{"formula": "Ba2ScTaO6", "sg": "P4/mmm", "xc": "r2SCAN+D3(BJ)-ATM", "mean atomic volume [A^3/atom]": 13.9}
{"formula": "TiTa", "sg": "Cmmm, orthorhombic", "case": "(100) facet, 9.3 Å slab", "xc": "GGA-PBEsol", "E_surf [J/m2]": 2.22}
{"formula": "CrMoPt₂Pd₂", "sg": "Pmm2, orthorhombic", "xc": "MACE-MPA-0 (machine-learned potential)", "bulk modulus [GPa]": 201}
{"formula": "Cu4Zn3", "sg": "C2/m", "xc": "r2SCAN+D3(BJ)", "DOS near E_F (about ±0.4 eV) [states/eV per atom]": 0.259}
{"formula": "Ga₅PSb₄", "sg": "Imm2, orthorhombic", "case": "(100) facet, 4.2 Å slab", "xc": "HSE", "theoretical direct band gap [eV]": 1.963}
{"formula": "HfPdCuSi2", "sg": "I-4m2", "case": "(100) surface, 7.5 Å film", "xc": "DFT-LDA", "remark": "doubtful: it includes the strain energy of another functional's geometry", "E_surf [J/m2]": 2.10}
{"formula": "AgAlSe₂O₈", "sg": "C2/m, monoclinic", "case": "zinc-on-aluminum substitution (Zn(Al)), 1 in every 4 substituted", "xc": "GGA-PBEsol", "remark": "doubtful", "M_tot per cell [μB]": 0.183, "highest spin magnetic moment among all atomic sites [μB]": 0.162}
{"formula": "zinc metasilicate ilmenite", "case": "(112̄0) facet, 7.1 Å slab", "xc": "r2SCAN+D3(BJ)-ATM", "remark": "doubtful: it includes the strain energy of another functional's geometry", "E_surf [J/m2]": 1.45}
{"formula": "Fe2Pd6Cu", "sg": "Fmmm", "xc": "PET-OMat-S (machine-learned potential)", "formation energy from the elements [eV per atom]": -0.12}
{"formula": "Sn₂Si₆C₇Ge", "sg": "Cm, monoclinic", "case": "arsenic-on-carbon substitution (As(C)) (site 2 of 7), 1 in every 14 substituted", "xc": "rev-vdW-DF2", "DOS near E_F (about ±0.4 eV) [states/eV per atom]": 0.108}
{"formula": "Hg2SeTe", "sg": "P-4m2", "case": "Sb substituting for Se, 1 in 8", "xc": "GGA-PBEsol", "substitution energy [eV]": 0.97}
{"formula": "LiNbOsSn", "sg": "F4̄3m, cubic", "case": "(110) facet, 8.9 Å slab", "xc": "r²SCAN", "mean NN distance [Å]": 2.637, "geometric slab thickness excluding atomic radii [Å]": 8.457, "smallest interatomic separation [Å]": 2.575}